Calculated properties

Formula & Space group & System & Functional & Remark & Result \\
\hline
Ti2Pt & I4/mmm & - & MVS & - & near-Fermi-level density of states (DOS, window half-width ≈ 0.2 eV) 0.533 states/eV per atom; average Fermi velocity 5.271 10⁵ m/s \\
dhcp Pd & - & +1.6% uniaxial deformation along [11-20], cell otherwise fixed & HSE12s & - & near-Fermi-level density of states (DOS, window half-width ≈ 0.2 eV) 1.112 states/eV per atom; average Fermi velocity 3.815 10⁵ m/s; energy difference ΔE with respect to the unstrained lattice -10.83 meV per atom; stress along the uniaxial loading direction (positive for tension) -0.708 GPa \\
Co2Fe3 & C2/m & biaxial ε∥ = -2.4%, (001) plane & HSE06 hybrid DFT & - & near-Fermi-level density of states (DOS, window half-width ≈ 0.2 eV) 0.277 states/eV per atom; spin polarisation in the vicinity of the Fermi level -21.45 %; largest on-site spin moment 3.195 μ_B; energy difference ΔE with respect to the unstrained lattice 4.925 meV per atom; mean in-plane stress (negative in compression) -5.142 GPa \\
RbTcF6 & Fm-3m & +3% equibiaxial strain in (110), other strain components zero & DFT (PBEsol) & doubtful: the average over energy may be far from the value at the Fermi level itself, and can even change the other way & near-Fermi-level density of states (DOS, window half-width ≈ 0.2 eV) 2.079 states/eV per atom \\